Computed values

CsBrCl [#139] was studied in r2SCAN+rVV10, where its quadrupole coupling size (Br) equals 650 MHz, its highest NQR line (Br) equals 325 MHz, its field gradient Vzz (Cl) equals 8.79 ×10²¹ V/m², its field gradient's asymmetry (Cl) equals 0.00, its quadrupole coupling size (Cl) equals 17.4 MHz and its highest NQR line (Cl) equals 8.68 MHz.
Within r2SCAN, MgCoP [#62] (remark: metallic, and in good metals electrons carry most of the heat) is found to have a bulk over shear modulus of 1.61, a longitudinal sound speed of 7.05 km/s, a transverse sound speed of 4.11 km/s, a mean sound speed of 4.56 km/s, a Debye temperature of 577 K and a minimum lattice thermal conductivity of 1.5 W/(m K).